Computed values

Calculations on gaseous CH3CH2CH2CH2S with ωB97M-V//ωB97X-D3(BJ) (remark: not checked against measurements) yield an AIE (cation rearranges) of 6.12 eV.